Simulation summary

| Formula | Space group | Method | Result |
|---|---|---|---|
| crystal of MoTe2 grown at anion share 0.76 and a temperature of 800 °C, with zirconium doping of 10^19.8 per cm³ | - | VASP (PBEsol) | log₁₀(p/cm⁻³) 19.65; acceptor depth 0.103 eV; log₁₀ solid solubility (cm⁻³) 18.79; chemical-potential supersaturation 0.285 eV |
| BaZrN2 | P4/nmm, #129 | r2SCAN+rVV10 | magnetic moment per atom 0.0 μ_B/atom |
| Rb2PdTe2(110) | Immm, #71 | r2SCAN+rVV10 | E_vac − E_VBM 3.5 eV |
| Sc3Si5 on silicon doped at 3 × 10²⁰ cm⁻³ with boron occupying 1/3 of the sites in plane 1 | - | Our DFT code (PBE) | Schottky barrier height for electrons 0.155 eV; interface separation work (W_sep) 2.16 J/m^2; Fermi-level depth (in the slab's own bands) 0.00 eV; base-10 logarithm of the contact resistivity to p-type material -8.66 Ω cm² |